reaction Cu(iPr-amd)* → Cu(CH3CH(CH2)NC(CH3)NCH(CH3)CH3)* + H* on Al-terminated θ-CuAl2(001) precovered with 0.5 iPr-amd per nm², 1.83 nm² cell, iPr-amd: N,N'-diisopropylacetamidinate / rev-vdW-DF2 (remark: this method missed its lab check on clean surfaces' barriers; the surface itself rearranges) / E_a from the adsorbed reactant: 1.47 eV / transition-state energy relative to the gas-phase reactant: -2.80 eV / difference in gas-referenced transition-state energy between the covered and clean surfaces (covered − clean): 0.06 eV
dissociation of adsorbed N₂H₄ into 2 adsorbed NH₂ on Mo(321) at a F precoverage of 10.8 nm⁻², 1.11 nm² cell / rev-vdW-DF2 (remark: this method missed its lab check on clean surfaces' barriers; the layer rearranges into a higher form than its reference, and a lower one may exist) / E_a from the adsorbed reactant: 0.76 eV
splitting of SiHOC(CH₃)(CHC(CH₃)(O))* on Pt(111) into co-product adsorbates acetylacetonate (acac*) and SiH*, acac: acetylacetonate / r²SCAN+rVV10//rev-vdW-DF2 (remark: the same calculation in rev-vdW-DF2 missed its lab check) / E_a from the adsorbed reactant: 1.05 eV
the reaction Rh(Me-amd)(CO)2* → Rh(Me-amd)(CO)* + CO* on Rh(111) precovered with 1.9 Me-amd per nm², 1.57 nm² cell, Me-amd: N,N'-dimethylacetamidinate / r²SCAN+rVV10//rev-vdW-DF2 (remark: the same calculation in rev-vdW-DF2 missed its lab check on clean surfaces' barriers; the slab's lower magnetic state isn't used) / E_a from the adsorbed reactant: 0.52 eV / transition-state energy relative to the gas-phase reactant: -3.48 eV